Computed values

HfC (Fm-3m), F_i defect, most stable configuration, F on the site of a displaced C atom, 6 Hf and 1 C neighboring F, host C left off lattice positions, F from HF with H2 evolution by r2SCAN+rVV10 on rescaled r2SCAN geometries (remark: not checked against measurements) → solution energy E_sol excluding zero-point energy 2.94 eV, ZPE-corrected solution energy (ZPE from r2SCAN) 2.88 eV
an extra Ag atom in amorphous La2Si2O7, charge +1, Fermi level at mid-gap, mean over cells' lowest sites by DD-PBE0 on r2SCAN geometries (remark: not checked against measurements; a learned potential made the glass; the glass settled further in some cells) → dissolution energy with respect to a free Ag atom -1.41 eV
Al3O3N in non-crystalline form, one Ne atom, deepest energy well in a single cell, centered 2.24 Å from the closest atom of the undisturbed matrix, with a closest contact of 2.38 Å between Ne and O by rev-vdW-DF2 on r2SCAN+rVV10 geometries (remark: not checked against measurements; a learned potential made the glass) → energy of solution from the gas phase (negative if energetically favourable) 0.99 eV
an extra Ag atom in amorphous GeSe, charge -1, Fermi level at mid-gap, mean over cells' lowest sites by r2SCAN+rVV10 on r2SCAN geometries (remark: not checked against measurements; a learned potential made the glass) → E_sol (ref. bulk Ag) 0.02 eV, dissolution energy with respect to a free Ag atom -3.15 eV
V2N (P-31m), interstitial B, most stable site, B taken from B2H6 with release of H2 by RPBE on rescaled r2SCAN geometries (remark: not checked against measurements; the lowest interstitial has a host atom off its site, which may take a high barrier to reach; in the undisturbed crystal it would dissolve less, bind to vacancies more strongly and perhaps move faster) → solution energy E_sol excluding zero-point energy 0.75 eV, ZPE-corrected solution energy (ZPE from r2SCAN) 0.46 eV
NiAl (Pm-3m), He trapped at a vacancy of Ni, He next to 8 Al and 6 Ni, including the vacancy's formation, He taken from He gas, removed Ni referred to the pure element by r2SCAN+rVV10 on rescaled r2SCAN geometries (remark: not checked against measurements) → solution energy E_sol excluding zero-point energy 3.06 eV, ZPE-corrected solution energy (ZPE from r2SCAN) 3.15 eV
HfB2 (P6/mmm), Co_Hf defect by r2SCAN meta-GGA (remark: not checked against measurements; may not be converged with the cell's size) → solution energy of Co relative to bulk Co and bulk Hf 4.46 eV
additional vanadium atom in the amorphous Ta50Si20N30 matrix, initially placed in the largest voids and relaxed, averaged over sites by RPBE on r2SCAN geometries (remark: not checked against measurements; a learned potential made the glass; an estimate, as the glass settled further at some sites) → E_sol (ref. bulk V) -0.35 eV